First-principles data

Pd6CoAl2 (Fmmm), biaxial ε∥ = +2%, (001) plane by vdW-DF-C09 -> DOS near EF (about ±0.2 eV) 0.857 states/eV per atom, spin polarisation near the Fermi level -62.48 %, maximum atom-resolved spin moment 1.688 μB
PtCu6Pb (P-6m2) by AM05 (remark: doubtful: the k-mesh, or the interpolation on it, may be too coarse) -> DOS near EF (about ±0.2 eV) 0.259 states/eV per atom
Co2RuNi2Al5 (P4mm), -3% uniaxial strain along [001] by N12 -> DOS near EF (about ±0.2 eV) 0.432 states/eV per atom, spin polarisation near the Fermi level 2.26 %, maximum atom-resolved spin moment 0.271 μB, energy relative to the unstrained structure 8.068 meV per atom, tension-positive uniaxial stress -8.602 GPa
Al3Cu4 (I4/mmm), -1% uniaxial strain along [001] by DFT-r2SCAN -> DOS near EF (about ±0.2 eV) 0.182 states/eV per atom, energy relative to the unstrained structure 0.545 meV per atom
Sc2AuIn (P4/mmm) by r2SCAN+SOC -> DOS near EF (about ±0.2 eV) 0.632 states/eV per atom, average Fermi velocity 4.087 10⁵ m/s
Re4Fe2PtNi3 (P4mm) by DFT (LDA) -> DOS near EF (about ±0.2 eV) 1.096 states/eV per atom, spin polarisation near the Fermi level 9.29 %, maximum atom-resolved spin moment 1.795 μB
LaDyCu2Si2 (P-3m1) by HISS (remark: doubtful) -> DOS near EF (about ±0.2 eV) 0.800 states/eV per atom
UPdAu4 (F-43m) by PBEsol+SOC -> DOS near EF (about ±0.2 eV) 1.984 states/eV per atom
titanium monosilicide (TiSi) (Cmmm) by MS2 -> DOS near EF (about ±0.2 eV) 0.515 states/eV per atom, average Fermi velocity 4.535 10⁵ m/s
AgAl (Cmcm) by SG4 -> DOS near EF (about ±0.2 eV) 0.271 states/eV per atom, average Fermi velocity 10.68 10⁵ m/s
AgIn6Sn (P4/mmm) by DFT-r2SCAN (remark: doubtful) -> DOS near EF (about ±0.2 eV) 0.447 states/eV per atom
L21 CrNi2Al by DFT-HSE06 -> DOS near EF (about ±0.2 eV) 0.191 states/eV per atom, spin polarisation near the Fermi level 82.46 %, maximum atom-resolved spin moment 3.454 μB